With r²SCAN+D4, we obtain for alpha-tetraphosphorus tetrasulfide (C2/c) a lattice energy (E_latt) of 106.8 kJ/mol.
Calculations on silicon tetrachloride (SiCl4) (P21/c) with r²SCAN+D4 yield a lattice energy (E_latt) of 44.3 kJ/mol.
With r²SCAN+D4, we obtain for Sb(N3)3 (R-3) a lattice energy (E_latt) of 137.7 kJ/mol.
Calculations on fluorosilane (SiH3F) (P21/c) with r²SCAN+D4 yield a lattice energy (E_latt) of 30.4 kJ/mol and an E_latt (no dispersion correction) of 18.2 kJ/mol.
Calculations on GaGe2Br7 (P-1) with r²SCAN+D4 yield a lattice energy (E_latt) of 216.6 kJ/mol.
Calculations on mercuric bromide (HgBr2) (Cmc21) with rev-vdW-DF2 yield a lattice energy (E_latt) of 78.6 kJ/mol.
Calculations on phosphorus pentafluoride (PF5) (P63/mmc) with r²SCAN+D3 yield a lattice energy (E_latt) of 38.7 kJ/mol.
With r²SCAN+rVV10, we obtain for HgIBr (Cmc21) a lattice energy (E_latt) of 92.3 kJ/mol and an E_latt (no dispersion correction) of 48.8 kJ/mol.
With r²SCAN+D4, we obtain for C8N4S8 (P-1) a lattice energy (E_latt) of 124.0 kJ/mol.
With r²SCAN+D4, we obtain for GeF4 (I-43m) a lattice energy (E_latt) of 49.3 kJ/mol and an E_latt (no dispersion correction) of 31.5 kJ/mol.
With r²SCAN+D4, we obtain for silane (SiH4) (P21/c) a lattice energy (E_latt) of 18.0 kJ/mol.
With r²SCAN+rVV10, we obtain for MoOCl4 (P-1) a lattice energy (E_latt) of 110.4 kJ/mol.
Calculations on As2O2Cl6 (P21/c) with r²SCAN+D4 yield a lattice energy (E_latt) of 86.4 kJ/mol.
Calculations on NbSeOF7 (P1) with r²SCAN+D4 yield a lattice energy (E_latt) of 98.0 kJ/mol.
Calculations on S18Cl2 (C2) with r²SCAN+D4 yield a lattice energy (E_latt) of 210.2 kJ/mol.
With r²SCAN+rVV10, we obtain for phosphorus tribromide (PBr3) (Pnma) a lattice energy (E_latt) of 61.5 kJ/mol.